Calculated properties

reaction MoCp(CO)2(NO)* → Mo(cyclo[CCHCHCHCH])(CO)2(NO)* + H* on Mo(110) precovered with 1.1 (Cp) per nm², surface cell area 1.75 nm² by optB88-vdW//rev-vdW-DF2 (remark: the same calculation in rev-vdW-DF2 missed its lab check on clean surfaces' barriers; the barrier may be too high, as the path starts above the reactants' lowest state; the clean surface's value is doubtful) -> coverage-induced shift of the transition-state energy from its clean-surface value, both relative to the gas phase 0.10 eV
the reaction O2* → 2 O* on Rh(111) precovered with 1.9 (EtCp) per nm², 1.57 nm² cell by RPBE//rev-vdW-DF2 (remark: the clean surface's value is doubtful; the clean surface's cell may differ in width) -> coverage-induced shift of the transition-state energy from its clean-surface value, both relative to the gas phase -0.13 eV
HCOOH* dissociation to CHOH* and O* on the Ru(0001) surface with 1.9 preadsorbed EtCp ligands per nm², surface cell area 1.59 nm² by optB88-vdW//rev-vdW-DF2 (remark: the same calculation in rev-vdW-DF2 missed its lab check on clean surfaces' barriers; the clean surface's cell may differ in width) -> coverage-induced shift of the transition-state energy from its clean-surface value, both relative to the gas phase 0.16 eV
elementary step IrCl* → Ir* + Cl* on Ir(111) in the presence of 16.5 preadsorbed Si* per nm², surface cell area 1.03 nm² by RPBE//rev-vdW-DF2 (remark: the layer has a lower arrangement that the search missed; the saddle has no imaginary mode on a rigid slab; the surface itself rearranges; counts from the reactant's rearranged layer; the top may be too high, as its layer is in a higher form than the reactant's; the layer is metastable) -> coverage-induced shift of the transition-state energy from its clean-surface value, both relative to the gas phase -2.82 eV